Calculated properties

a-InGaZnO$_4$, Zn atom (bonded to 4 O; 3.62 Å from the defect) at an O vacancy (charge +2; the missing O was bonded to 2 Ga and 1 Zn; nearest metals Ga at 1.6 Å, Zn at 1.9 Å, Zn at 2.5 Å, Ga at 2.8 Å and Zn at 3.1 Å) / r²SCAN (remark: such values missed their lab check; a learned potential made the glass; includes a lasting rearrangement of the glass) / ⁶⁷Zn quadrupole coupling C_Q (eQV_zz/h) -16.3 MHz / asymmetry parameter η of the electric field gradient tensor 0.81